DFT results

compound  space group  functional  c13 [GPa]  c33 [GPa]  c44 [GPa]  Poisson's ratio (Voigt–Reuss–Hill average)
Pt₂HfS₆  P-31m, #162  rev-vdW-DF2  17.91  28.44  2.97  0.341